Computed values

With r²SCAN on r²SCAN+rVV10 geometries, we obtain for an F atom (bonded to 3 Mg of the surface) of reacted WF6 (split into F5OW (with O from the slab, with no bond to the surface) and F (on Mg)) on hydroxylated (111)-oriented MgO slab with 13.1 bridged OH groups per nm² (at a coverage of 1.09/nm²) (remark: other products may be lower) a ground-state q$_{Bader}$(F) of -0.88 e, a F Bader charge (core-hole state, incl. hole charge) of -0.04 e and a Bader electrons gained by the adsorbate upon core-hole creation (overestimates the charge transfer) of 0.10.
Calculations on gaseous Os(OH) (name: hydroxoosmium) with binary-encounter-Bethe (BEB) theory on G0W0 levels//ωB97X-D3(BJ) (remark: not checked against measurements) yield an electron-impact total ionization cross section (TICS) at 8 eV of 0.0650 Å², an electron-impact total ionization cross section (TICS) at 10 eV of 0.712 Å², an electron-impact total ionization cross section (TICS) at 12 eV of 1.73 Å², an electron-impact total ionization cross section (TICS) at 15 eV of 3.19 Å², an electron-impact total ionization cross section (TICS) at 20 eV of 5.23 Å² and an electron-impact total ionization cross section (TICS) at 30 eV of 7.63 Å².
With PBEsol ΔSCF on r²SCAN+rVV10 geometries, we obtain for a surface Ga atom (bonded to 3 N, and to N of the adsorbate; level with the adsorbate-free surface's top heavy atom; Ga-N 1.87 to 1.96 Å, Ga-adsorbate N 2.01 Å) beside intact adsorbed Ti(NMe2)4 on bare GaN(10-10) (coverage 1.01 per nm²) (remark: its lab check passed, but had no case like this; partly dissociated, with a bond stretched by over 18%) a Ga 2p3/2 binding energy shift relative to the substrate peak of -0.09 eV.
Calculations on Ga-site-doped GaN (P63mc, [Hg]/([Hg]+[Ga]) = 2.78%, N_Hg = 1.2×10²¹ cm⁻³) (periodically doped with neutral impurities, r2SCAN cell parameters from before doping, excluding SOC) with HSE06 on r²SCAN geometries (remark: not checked against measurements; the valence band edge is ill-defined) yield a calculated center energy of the second-lowest minority-spin in-gap band relative to E$_{v}$ of 0.69 eV, a calculated onset of the second-lowest minority-spin impurity band within the bandgap above E$_{VBM}$ of 0.66 eV, a calculated upper band edge of the second-lowest minority-spin defect band in the gap, relative to the valence band top of 0.80 eV, an occupation of the second-lowest minority-spin in-gap impurity band of 25 %, a Hg-projected weight of the second-lowest minority-spin IB in the gap of 15 % and a fraction of the second-lowest minority-spin in-gap impurity band localized on the neighbors of Hg of 47 %.
With rev-vdW-DF2 on r²SCAN+rVV10 geometries, we obtain for one F atom on free-standing monolayer 1H-MoS2 with one S vacancy in the upper face (remark: r2SCAN+rVV10 missed the one such barrier measured; bonds of the sheet break open; partly strain, at r2SCAN+rVV10's lattice constant) an E(TS) − E(sheet) − E(free atom) for passage through the sheet of 1.27 eV, a transition-state energy for crossing the sheet vs. ½ F$_{2}$ of 2.44 eV and a relative energy of the penetration transition state, pristine-sheet adatom reference of 2.99 eV.
Calculations on polar orthorhombic (Pca21) Hf0.5Zr0.5O2 with Tb on 18.8% of the cation sites and compensating vacancies on 4.69% of the O sites (stress-free, one quasi-random Hf13Zr13Tb6O61 cell) with hybrid DFT (HSE06) (remark: the polar phase is strongly distorted; a more distorted form of the stress-free polar phase is lower) yield a mean static dielectric constant at fixed strain of 24.3, a static dielectric constant along the long a axis at fixed strain of 20.9, an ε$_{22}$(0), electronic plus ionic, at fixed strain of 23.7 and a static dielectric constant along the polar c axis at fixed strain of 28.2.
With DFT (r2SCAN), we obtain for an O atom (bonded to 1 In and 3 Zn; 3.48 Å from the defect) at an O vacancy (charge +2; the missing O was bonded to 1 In, 1 Ga and 2 Zn; nearest metals Zn at 1.9 Å, Zn at 2.2 Å, Ga at 2.4 Å, In at 2.6 Å and Zn at 3.1 Å) in amorphous InGaZnO_x (In/Ga/Zn molar ratio 5/1/6) (remark: such values missed their lab check; a learned potential made the glass) a ¹⁷O NMR quadrupolar coupling parameter C_Q of 1.31 MHz and an electric field gradient asymmetry parameter of 0.62.
With RPBE, we obtain for the bcc W Σ13 (510)[001] symmetric tilt grain boundary containing F (one solute per 0.77 nm² of boundary area) (remark: the same calculation in r2SCAN missed its lab check) a solute binding energy at the most stable site relative to a substitutional site in bulk W, negative if bound of -3.36 eV.
With DD-r²SCAN, we obtain for a vacancy of F next to a vacancy of F in CaF2 (Fm-3m) (in its lowest form at each charge) (remark: not checked against measurements) a relaxation volume ΔV$_{rel}$ of the -1 charge state, Fermi energy at the valence band edge of 9.3 Å^3 and a relaxation volume in charge state -1 with the Fermi level at the conduction band minimum of -2.1 Å^3.
Calculations on the recoil ejection of H from the surface of Ge(100)-(2×1):H with one H per dimer Ge atom (velocity given to the outermost H atom at 50° from the outward normal, random unshadowed azimuth, 1 H-Ge bond to the surface, 1.28 nm² cell, T = 0 K) with DFT (r2SCAN) yield a length of the H-Ge bond anchoring it to the surface prior to recoil of 1.55 Å and an initial Bader charge of the H recoil atom of -0.28 e.
With DFT (r2SCAN), we obtain for a Ga atom (bonded to 4 O; to 5 O without the defect; 3.10 Å from the defect) at interstitial H (charge +1; as a hydroxyl; nearest metals Ga at 2.4 Å, Zn at 2.5 Å, Zn at 2.6 Å, Ga at 2.7 Å and Ga at 3.0 Å) in amorphous Ga-Zn mixed oxide with a molar Ga-to-Zn ratio of 2:1 (remark: such values missed their lab check; a learned potential made the glass; includes a lasting rearrangement of the glass) a nuclear quadrupole coupling constant C_Q of ⁷¹Ga of -11.9 MHz and an electric field gradient asymmetry parameter of 0.79.
With DFT (r2SCAN), we obtain for the ($\mathrm{Sc_{Si}}$ + $\mathrm{B_{Si}}$) complex in 4H-silicon carbide (No. 186) (ground-state structure at each charge state q) (remark: not checked against measurements) a relaxation volume ΔV$_{rel}$ of the -1 charge state, Fermi energy at the valence band edge of 2.5 Å^3, a relaxation volume in charge state -1 with the Fermi level at the conduction band minimum of 2.1 Å^3, a rate of change of the formation energy with equibiaxial tensile strain in (001), charge -1, Fermi level at the top of the valence band of -98 meV/%, a dE_f/dε for uniaxial stress ∥ [100] (ε > 0 in tension, q = -1, E$_{F}$ = E$_{VBM}$, min. over orientations) of -41 meV/% and a maximum strain derivative of the defect formation energy over orientations, uniaxial tension along [100], charge state -1, Fermi level at the VBM of -35 meV/%.
Calculations on a metal with a share of the trapped electrons at an O vacancy (charge 0) in amorphous InGaZnO_x (In/Ga/Zn molar ratio 10/1/1) with HSE06 ΔSCF on r²SCAN geometries (remark: not checked against measurements; a learned potential made the glass; some sites may ionize in a larger cell; some sites aren't minima in HSE06; some sites include a lasting rearrangement of the glass) yield a mean Ga 2p core-level binding-energy shift over 7 Ga sites (relative to the Ga mean in the defect-free film) of -0.42 eV, a min. ΔBE(Ga 2p) (7 Ga sites, vs. mean Ga BE of the defect-free film) of -0.85 eV, a highest Ga 2p core-level shift among 7 Ga sites, relative to the mean Ga 2p binding energy of the defect-free film of 0.16 eV and a site-to-site variation (1σ) in the Ga 2p core-level shift across the 7 sites where the atom in question is Ga of 0.40 eV.
Calculations on C on Si's site next to Ge on Si's site in alpha-quartz SiO2 (P3221) (net spin 1 μB at charge +1 and 0 μB at charge 0) with HISS (remark: one vibration describes it poorly; such values missed their lab check) yield an effective mode energy in charge state +1, one-dimensional +1/0 configuration coordinate of 28 meV, an electron–phonon coupling strength (Huang–Rhys factor) in charge state 0, from the geometry of charge state +1 of 42, an effective mode energy in charge state 0, one-dimensional +1/0 configuration coordinate of 71 meV and a full width at half maximum of the emission band at 0 K for electron capture at charge +1 of 0.54 eV.
With PBEsol on r²SCAN geometries, we obtain for the $\mathrm{Pd_{Ru}}$ defect in RuTi (No. 221) (remark: not checked against measurements) a solution energy of Pd relative to bulk Pd and bulk Ru of 0.71 eV.
With CCSD(T)//ωB97X-D3(BJ), we obtain for the gas-phase dissociative ionization e⁻ + SiEt(NMe2)2 → Si(NMe2)2⁺ + C2H5 + 2 e⁻ (remark: not checked against measurements) a thermochemical threshold at 0 K of 9.09 eV.
With RPBE on r²SCAN+rVV10 geometries, we obtain for an MFM capacitor of tetragonal (P4mm) PbTiO$_{3}$ (001) with its Ni-terminated NiAl(001) top and bottom electrodes shorted (TiO$_{2}$-terminated bottom, PbO-terminated top, 16 cation monolayers, CsCl-prototype NiAl electrodes strained to match the film, abrupt single-domain supercell, polarization pointing toward the bottom electrode) (remark: not checked against measurements; carriers spilled into the film in r2SCAN+rVV10, so barriers and fields reflect a pinned band edge, not the interface) an E$_{⊥}$ in the film (normal to the film plane, negative if opposing P) of -4.1 MV/cm.
Calculations on cubic BN (F-43m) with a 3.12% Zn fraction on the B sublattice (2.7×10²¹ cm⁻³) (periodically doped with neutral impurities, r2SCAN cell parameters from before doping, excluding SOC) with TASK on r²SCAN geometries (remark: not checked against measurements; its carriers are neither clearly free nor bound) yield a magnetic moment per impurity atom of 0.90 μB, a Zn local moment of 0.11 μB and a magnetic moment on the ligands of Zn of 0.36 μB.
With harmonic transition-state theory on optB88-vdW//rev-vdW-DF2, we obtain for the reaction Si2H6* → 2 SiH3* on Rh(211) precovered with 5.6 Cl per nm² (1.07 nm² cell) (remark: the same calculation in rev-vdW-DF2 missed its lab check on clean surfaces' barriers; an adsorbed state may be short-lived; the path may rise further; only an estimate, as no saddle converged) a 300 °C reverse rate constant per site at unit coverages, log10(k/s⁻¹) of -16.0.
With PW6B95-D3(BJ)//ωB97X-D3(BJ), we obtain for the O-transfer channel of the gas-phase IrH(PF$_{3}$)$_{3}$ + N$_{2}$O reaction leading to IrH(O)(PF$_{3}$)$_{3}$ + N$_{2}$ (remark: the same calculation in ωB97M-V missed its lab check on activation energies; strong spin-orbit coupling is left out; a far lower saddle may exist) an enthalpy of the activated complex at 298 K relative to the separated-reactant asymptote (triplet route, elementary step 2 of 2) of 180.9 kJ mol⁻¹.
Calculations on nitrogen interstitial near the heterointerface of an amorphous Al$_{2}$O$_{3}$ film on amorphous InGaZn$_{4}$O$_{7}$ (1.7 Å into amorphous InGaZn$_{4}$O$_{7}$ from interface 1, bonded to 1 Al + 2 O at charge +3 and to 1 O + 3 Zn at charge -1) with hybrid DFT (HSE06) (remark: one site in one model; its depth differs with its charge; this method missed its lab check) yield a disproportionation energy U_eff for 2 D^q → D^(q+1) + D^(q−1), q = 0 of 0.45 eV.
With r²SCAN+rVV10//rev-vdW-DF2, we obtain for CO on Si-terminated NiSi$_{2}$(111) with 15.6 preadsorbed Si atoms per nm² (A = 1.15 nm²) (remark: the same calculation in rev-vdW-DF2 missed its lab check on clean surfaces) an energy of adsorption (negative = exothermic) of -0.12 eV.
Calculations on decomposition of adsorbed Pt(CH$_{2}$CHCH$_{2}$)$_{2}$ to adsorbed Pt(CH$_{2}$CHCH$_{2}$) and adsorbed CH$_{2}$CHCH$_{2}$ on the Pt(111) surface with harmonic transition-state theory on RPBE//rev-vdW-DF2 yield a base-10 logarithm of the forward reaction rate constant in s⁻¹ at 200 °C of 8.2, a base-10 logarithm of the forward reaction rate constant in s⁻¹ at 300 °C of 9.2, a base-10 logarithm of the forward reaction rate constant in s⁻¹ at 400 °C of 9.9, a 300 °C reverse rate constant per site at unit coverages, log10(k/s⁻¹) of 6.4 and a log10 of the reaction probability per gas-surface collision at 300 °C of -0.1.
Calculations on the clean NiAl(110) surface with an adsorbed Mn_5 cluster (most stable three-dimensional or standing geometry) with r²SCAN+rVV10 (remark: the heaped form may be barely stable, or a saddle) yield a closest Mn···Mn contact within the cluster of 2.55 Å, a minimum distance to surface Ni atoms of 2.44 Å, a Q$_{Bader}$ of the cluster of 0.89 e, a Hirshfeld-partitioned net spin moment on the supported cluster of 5.0 μB and a cluster–support adhesion energy, E$_{adh}$ (gas-phase cluster fixed in the adsorbed geometry as reference, positive for binding) of 8.88 eV.
Calculations on a bilayer of GaSe-type GaInSe2 (Se-Ga-In-Se from the bottom) in AbbA CbbC stacking (sites labeled bottom to top, uppercase for anions and lowercase for cations) with HSE06-D3(BJ) on r²SCAN+rVV10 geometries (remark: not checked against measurements; sensitive to the layer spacing, which this method didn't relax) yield a total energy relative to AbbA BaaB stacking of -5.72 meV per unit cell.
Calculations on amorphous Hf$_{2}$Si$_{2}$O$_{5}$N$_{2}$ with one added Ni atom (charge state +1, E$_{F}$ at midgap, averaged over the lowest-energy site of each cell) with DFT (r2SCAN) (remark: not checked against measurements; a learned potential made the glass) yield a solution energy referenced to bulk Ni of 1.24 eV and a solution energy relative to a free nickel atom of -3.35 eV.
Calculations on a parallel bilayer of GaSe-type InS on ZrSe2 with its upper layer shifted 7/12 of the cell's long diagonal from AbC CaaC stacking (sites lettered from the bottom, anions in capitals, strained to a common lattice, AbC AbbA is at 1/3) with r²SCAN+rVV10 (remark: not checked against measurements) yield an energy relative to AbC AbbA stacking of 19.67 meV per unit cell, a d$_{int}$ (distance between the layers' facing atomic planes) of 3.198 Å and an electrostatic potential of the top vacuum region relative to the bottom one of -20.4 mV.
With RPBE on r²SCAN geometries, we obtain for the recoil ejection of HfF from the surface of hydroxylated monoclinic HfO2(-111), with 2.3 terminal OH and 2.3 bridging OH per nm², then modified (OH replaced by F: 3.1 per nm²) (kick along the outward normal to the group HfF as a whole with ligands that it shared with its neighbours, which has 6 Hf-O and 1 F-Hf bonds to the surface and whose Hf lies 2.66 Å below the highest atom, 1.31 nm² cell at 0 K) (remark: not checked against measurements) an energy cost of removing a neutral HfF group with both fragment and surface held rigid of 18.16 eV.
Calculations on an O vacancy with added 2 H near the interface of amorphous Al2O3 on ZnO(11-20) (0.5 Å into the amorphous Al2O3 from interface 1) with DFT (r2SCAN) (remark: one site in one model; this method missed its lab check) yield an O–H separation at charge state +2 of 1.002 Å, a harmonic-approximation O-H stretch wavenumber ν̃ at q = +2 of 2972 1/cm, an anharmonic O–H stretch-mode frequency at charge state +2 of 2530 1/cm, a harmonic ν(O-D) at q = +2 of 2164 1/cm and an anharmonic O-D LVM wavenumber, q = +2 of 1938 1/cm.
Calculations on an In atom (bonded to 6 O at 2.06 to 2.39 Å) in amorphous In-Ga-Zn oxide (In:Ga:Zn = 2:3:1) (defect-free, quenched sample 5) with r²SCAN with semicore states (remark: such values missed their lab check, which had only other elements; a learned potential made the glass) yield a ¹¹⁵In NQCC (C_Q) of 160 MHz.
Calculations on a C atom (in CO; bonded to O, and to 3 Co of the surface; one of 2 alike) of the adsorbed product of the step W(CO)5* → W(CO)4* + CO* (earlier: W(CO)6 dissociates at its bond to CO) on pristine cobalt (0001) substrate (at a coverage of 1.19/nm²) with PBEsol ΔSCF on r²SCAN+rVV10 geometries (remark: its lab check passed, but had no case like this; the product may have lower forms) yield a C 1s binding energy (referenced to the Fermi level, calibrated to one measured line) of 285.41 eV.
With PBEsol + non-self-consistent spin-orbit coupling on rescaled r²SCAN geometries, we obtain for a free-standing 1.19 nm thick (111) film of Au (Fm-3m) (5 atomic layers, with 6.8 Cl atoms/nm² adsorbed in an ordered layer on the top face, 300 K, current along [1-21]) (remark: not checked against measurements; the adsorbed atoms are so close that they probably repel and overlap) a ballistic electrical conductance per unit width with a rigid -0.2 eV shift of the Fermi level of 11.1 G₀/nm, a ballistic electrical conductance per unit width with a rigid -0.1 eV shift of the Fermi level of 11.1 G₀/nm, a ballistic electrical conductance per unit width with a rigid +0.1 eV shift of the Fermi level of 11.2 G₀/nm and a ballistic electrical conductance per unit width with a rigid +0.2 eV shift of the Fermi level of 11.2 G₀/nm.